First-principles data

MACE-MPA-0 (machine-learned potential) run on intermetallic FePdCu2 (space group No. 99), +2% axial strain along [100] at fixed cross-section (remark: without LO-TO splitting) finished: ω_max(Γ) = 219 1/cm
WC run on Rb2AuH5 (rubidium gold hydride) (space group No. 107), +2.4% (001) biaxial strain finished: mean atomic volume = 19.6 Å3/atom
r2SCAN-L run on Sc2Se3 (scandium selenide) (space group No. 12) finished: enthalpy of formation = -1.88 eV/atom
PBEsol+U run on BaZrV2O8 (barium zirconium vanadium oxide) (space group No. 164) finished: computed smallest direct gap = 3.108 eV
DFT-PBEsol run on intermetallic Mg3Y (space group No. 221) finished: electronic DOS in a window of about ±0.2 eV centered on the Fermi energy = 0.903 states/eV per atom, Fermi velocity averaged over the Fermi surface = 4.461 10⁵ m/s, direction-averaged ω_p = 4.788 eV, (ρλ)_avg over directions = 11.26 10⁻¹⁶ Ω m²
hybrid DFT (HSE06) run on rock-salt VC (space group Fm-3m), +1.12% shear strain between [110] and [001] finished: electronic DOS in a window of about ±0.2 eV centered on the Fermi energy = 0.409 states/eV per atom, Fermi velocity averaged over the Fermi surface = 6.358 10⁵ m/s, ΔE vs. the undeformed cell = 0.597 meV per atom, shear stress τ = 2.090 GPa
DSH run on Sc7AlN8 (scandium aluminum nitride) (space group No. 65) finished: computed band gap = 1.39 eV
DFT (r2SCAN) run on intermetallic CaAgIn2 (space group No. 160) finished: ρλ perpendicular to the c-axis = 15.44 10⁻¹⁶ Ω m², c-axis resistivity–mean free path product = 18.18 10⁻¹⁶ Ω m²